Calculated properties

We ran r²SCAN+rVV10 on W7Te12S14 (P3, trigonal) and found that its ρ is 6.51 g/cm³, its decomposition energy ΔEd (compound minus competing phases) is 51 meV per atom and its E_coh per atom is 4.53 eV per atom. When Cd4ZnTe5 (R3m) is calculated with r²SCAN+rVV10, the ρ is 5.75 g/cm³, the decomposition energy ΔEd (compound minus competing phases) is 14 meV per atom and the E_coh per atom is 2.46 eV per atom.